Computed values

Within r²SCAN, HfTaW2Si4C8 [Cm] (remark: doubtful: it includes the strain energy of another functional's geometry) is found to have a formation energy of 0.02 eV/atom. The (110) surface of Nb4Mn5Al [P4/mmm] (4.3 Å film) was studied in HSE06, where its calculated band gap equals 0.00 eV.